Simulation summary

- Co3Mn3Sn2 (Amm2), -1% biaxial strain in the (001) plane: DFT-PBEsol mean density of states in a window of roughly ±0.2 eV centred on EF 1.186 states/eV per atom, near-EF spin polarization -34.53 %, maximum local spin moment 2.354 μB
- AlGa7Sb8 (P3m1): HSE06@PBE computed minimum direct band gap 0.707 eV
- AgAl2Cu4Ni (R3m), -0.8% uniaxial strain along [11-20]: DFT-PBE average volume per atom 13.1 Å3/atom
- Ga7InP8 (P3m1): DFT-r2SCAN average volume per atom 21.2 Å3/atom